When Sn substituting for Ni at the Σ3 (112)[1-10] symmetric tilt grain boundary in NiAl with the CsCl structure (one solute atom per 0.80 nm²) is calculated with DFT-PBEsol (remark: not checked against measurements), the segregation energy at the most stable site, relative to a substitutional site in bulk NiAl (negative = favorable segregation) is -0.73 eV.